DFT results

At the ωB97X-D3(BJ) level, gaseous HfCl4(OMe2)⁻ (doublet, anion of: tetrachloro(dimethyl ether)hafnium) shows a widest Cl–Hf–O angle of 158 degrees. At the ωB97X-D3(BJ) level, gaseous HfCl3(OMe)⁻ (doublet, anion of: trichloro(methoxo)hafnium) shows a widest Cl–Hf–O angle of 147 degrees.